Calculated properties

| Formula | System | Theory | Remark | Result |
|---|---|---|---|---|
| F⁻-induced Si–O bond scission in the SiGe model cluster SiH₂(GeH₃)-OH in water | 3 additional explicit water molecules, 1 M etchant, associative mechanism | ωB97M-V/SMD//B3LYP-D4 | this method missed its lab check; no saddle was found, so a constrained structure stands in for it | electronic energy of the Si–F bond-forming first transition state with respect to the separated reactants -16.8 kJ/mol; relative electronic energy of transition state 2 (Si-O scission and H transfer, separated reactants as zero) 28.7 kJ/mol |
| water-only wet step that hydrolyses the Si-O bond of SiF₃-OSi(CH₃)₃ (silylated oxide or low-k film cluster model) | neat H₂O, associative path, 3 added explicit H₂O | ωB97M-V/SMD//B3LYP-D4 | this method missed its lab check; no saddle was found, so a constrained structure stands in for it | electronic energy of the Si–O bond-forming first transition state with respect to the separated reactants -26.2 kJ/mol |
| In–As bond cleavage in In(OH)₂(H₂O)-AsH₂ (a cluster model of InAs) by OH⁻ in aqueous solution | 3 more waters included explicitly, 1 mol dm⁻³ etchant, proceeds by hydrolysis | ωB97M-V/SMD//B3LYP-D4 | this method missed its lab check; includes the metal's uptake of water; the metal may hold too few waters | electronic energy of the first transition state relative to the separated reactants (In-As breaks) -11.8 kJ/mol |
| aqueous hydrolysis of the silicon–nitrogen bond by H2O in silicon nitride modeled as the SiF₃-N(SiH₃)₂ cluster | neat H₂O, associative path, 4 added explicit H₂O | ωB97M-V/SMD//B3LYP-D4 | this method missed its lab check; no saddle was found, so a constrained structure stands in for it | electronic energy of the Si–O bond-forming first transition state with respect to the separated reactants -26.5 kJ/mol |